| formula | symmetry | functional | elastic Debye temperature [K] |
|---|---|---|---|
| ScAlIn2O6 | R3 | SevenNet-l3i5 (machine-learned potential) | 524.2 |